First-principles data

Task: estimate the PET-MAD-S 1.6 (machine-learned potential) result for K$_2$BiCPO$_7$ (P2$_1$/m, no. 11) (+4.5% uniaxial deformation along [100]).
Answer: atomic volume 17 Å3/atom

Q: What does GGA-PBE give for IrNi5Cu2Al8 (Cmmm) (remark: doubtful: it includes the strain energy of another functional's geometry)?
A: The enthalpy of formation is -0.6 eV/atom.